compound; system; functional; remark; result
C interstitial at the asymmetric 70° (10 -6 -4 1)/(8 -6 -2 -9) grain boundary in hcp Ru; number 89 of 94 candidate sites, most stable first, ranked by a machine-learned force field, solute areal density 0.99 nm⁻²; LAK + Landauer transport; the same calculation in r2SCAN missed its lab check on pure metals' clean boundaries; "solute-induced increase in specific grain boundary resistance 0.085 fΩ m²; RA 0.850 fΩ m²; mean reflection coefficient for electrons arriving from the (10 -6 -4 1) grain 54.6 %; mean reflection coefficient for electrons arriving from the (8 -6 -2 -9) grain 60.0 %; Landauer conductance per unit cross-sectional area 0.6742 ×10¹⁵ S/m²"
fcc Ir Σ9 (221)[1-10] symmetrical tilt grain boundary containing Si; interstitially segregated, 1.13 solute atoms per square nanometre; r2SCAN + Landauer transport; "this method missed its lab check on pure metals' clean boundaries; may not be converged"; "solute-induced increase in specific grain boundary resistance 0.037 fΩ m²; RA 0.671 fΩ m²; mean electron reflection probability 56.8 %; Landauer conductance per unit cross-sectional area 0.8463 ×10¹⁵ S/m²"
C at the Σ3 (112) symmetric tilt boundary with a [1-10] tilt axis in fcc copper; interstitially segregated, 3.19 solute atoms per square nanometre; PBEsol + Landauer transport; "the same calculation in r2SCAN missed its lab check on pure metals' clean boundaries; may not be converged"; "solute-induced increase in specific grain boundary resistance 0.282 fΩ m²; RA 0.386 fΩ m²; mean electron reflection probability 30.3 %; Landauer conductance per unit cross-sectional area 0.7859 ×10¹⁵ S/m²"
copper replacing ruthenium at a Σ5 (310)[001] symmetrical tilt boundary in CsCl-structured RuAl; solute coverage 3.55 atoms/nm²; PBEsol + Landauer transport; "the same calculation in r2SCAN missed its lab check on pure metals' clean boundaries; the solute hardly binds there; the solute's site lies off the boundary plane; may not be converged"; "solute-induced increase in specific grain boundary resistance -0.23 fΩ m²; RA 2.01 fΩ m²; mean electron reflection probability 72.5 %; Landauer conductance per unit cross-sectional area 0.3607 ×10¹⁵ S/m²"
Cu at the Σ13 (510)[001] symmetric tilt grain boundary in bcc Mo; interstitial, 1.32 solute atoms per nm²; r2SCAN + Landauer transport; "this method missed its lab check on pure metals' clean boundaries; may not be converged"; "solute-induced increase in specific grain boundary resistance 0.019 fΩ m²; RA 0.608 fΩ m²; mean electron reflection probability 42.8 %; Landauer conductance per unit cross-sectional area 0.7053 ×10¹⁵ S/m²"
Cl on the Al site at the (101)[010] symmetric tilt grain boundary of θ-CuAl2; solute coverage of 1.08 nm⁻²; r2SCAN + Landauer transport; "this method missed its lab check on pure metals' clean boundaries; a lower structure of the clean boundary exists; may not be converged"; "solute-induced increase in specific grain boundary resistance 0.092 fΩ m²; RA 0.761 fΩ m²; mean electron reflection probability 42.6 %; Landauer conductance per unit cross-sectional area 0.5603 ×10¹⁵ S/m²"
Ta-decorated Σ5(001) twist GB in fcc-Rh; taking the place of rhodium atoms, 2.77 solute atoms per square nanometre; PBEsol + Landauer transport; "the same calculation in r2SCAN missed its lab check on pure metals' clean boundaries; the solute changed the boundary's structure; may not be converged"; "solute-induced increase in specific grain boundary resistance 0.104 fΩ m²; RA 0.525 fΩ m²; mean electron reflection probability 55.4 %; Landauer conductance per unit cross-sectional area 1.054 ×10¹⁵ S/m²"
MoSi₂ (C11b structure) with Si replaced by Cu at the (112)[1-10] STGB; solute coverage 4.89 atoms/nm²; LAK + Landauer transport; "the same calculation in r2SCAN missed its lab check on pure metals' clean boundaries; may not be converged; sensitive to the cell, as the crystal has few channels"; "solute-induced increase in specific grain boundary resistance 6.3 fΩ m²; RA 22.7 fΩ m²; mean electron reflection probability 72.5 %; Landauer conductance per unit cross-sectional area 0.03195 ×10¹⁵ S/m²"